Simulation summary

formula; case; method; remark; thermodynamic energy threshold E_thr at 0 K [eV]
gas-phase dissociative electron attachment e⁻ + MeN=CH2 → CH3NCH + H⁻; parent molecule: N-methylmethanimine; r2SCAN-D4//ωB97X-D3(BJ); not checked against measurements; 3.25
HfCl₂(OH)⁺ + OH + 2e⁻ channel in electron ionization of gas-phase HfCl₂(OH)₂; -; PBE0-D3(BJ)//ωB97X-D3(BJ); not checked against measurements; 12.91
the gas-phase dissociative electron attachment e⁻ + InMe(OtBu) → InMe + OtBu⁻; -; ωB97M-V//ωB97X-D3(BJ); not checked against measurements; 0.15
gas-phase dissociative electron attachment e⁻ + Mo(CO)5(PMe3) → Mo(CO)4(PMe3)⁻ + CO; -; ωB97M-V//ωB97X-D3(BJ); not checked against measurements; 0.37
gas-phase ion-pair formation e⁻ + V(NMe2)2 → V(NMe2)⁺ + NMe2⁻ + e⁻; -; PBE0-D3(BJ)//ωB97X-D3(BJ); not checked against measurements; 8.85
fragmentation of an isolated AsH₂(NCO) molecule into AsH₂⁻ and NCO upon electron attachment; -; ωB97M-V//ωB97X-D3(BJ); not checked against measurements; 1.95
the gas-phase dissociative electron attachment e⁻ + SiFClBrI → SiFBrI⁻ + Cl; -; PBE0-D3(BJ)//ωB97X-D3(BJ); not checked against measurements; 1.56
gas-phase dissociative electron attachment e⁻ + Ir(iPr-amd)(CO)2 → Ir(CO)2⁻ + iPr-amd; iPr-amd: N,N'-diisopropylacetamidinato; B2GP-PLYP-D3(BJ)//ωB97X-D3(BJ); not checked against measurements; 2.52
gas-phase ion-pair dissociation e⁻ + RuH(CO)₂ → Ru(CO)₂⁺ + H⁻ + e⁻; -; B2GP-PLYP-D3(BJ)//ωB97X-D3(BJ); not checked against measurements; 9.67
dissociative electron ionisation of an isolated PbCl₂ molecule giving neutral PbCl, Cl⁺ and 2 outgoing electrons; -; PBE0-D3(BJ)//ωB97X-D3(BJ); not checked against measurements; 16.37
gas-phase dissociative ionization e⁻ + MgCl(NEt2) → MgCl⁺ + NEt2 + 2 e⁻; -; r2SCAN-D4//ωB97X-D3(BJ); not checked against measurements; 10.54
gas-phase dissociative electron attachment e⁻ + SnMe3(CH2SiMe3) → SnMe3 + CH2SiMe3⁻; -; ωB97M-V//ωB97X-D3(BJ); not checked against measurements; 2.18
gas-phase dissociative electron attachment e⁻ + GeMe3Br → GeMe3 + Br⁻; -; CCSD(T)//ωB97X-D3(BJ); not checked against measurements; 0.62
the gas-phase dissociative ionization e⁻ + InMe(NEt2) → InMe⁺ + NEt2 + 2 e⁻; -; PBE0-D3(BJ)//ωB97X-D3(BJ); not checked against measurements; 8.30
the gas-phase dissociative ionization e⁻ + ZrCl(NMe2)2 → Zr(NMe2)2 + Cl⁺ + 2 e⁻; -; ωB97M-V//ωB97X-D3(BJ); "not checked against measurements; a ground state's spin is unsure; spin-contaminated"; 18.44
the gas-phase dissociative ionization e⁻ + SiF2(SMe) → SiF2⁺ + SMe + 2 e⁻; -; B2GP-PLYP-D3(BJ)//ωB97X-D3(BJ); not checked against measurements; 12.29